## Ti3ZrO8 in Pmm2, on the lattice of Hf3ZrO8
DFT (PBEsol) results
remark: doubtful
electron band mass: 0.92 m_0

## GeSi₂O₆ in C2, biaxial ε∥ = +1%, (100) plane
r2SCAN meta-GGA results
electron band mass: 0.53 m_0

## RbSr₂AsI₂ in P-6m2
DFT (PBE) results
electron band mass: 0.21 m_0

## ordered ZrGe₀.₅Si₀.₅O₄ in I-4, ε_[001] = -1.2%, uniaxial
DFT (PBE) results
electron band mass: 1.62 m_0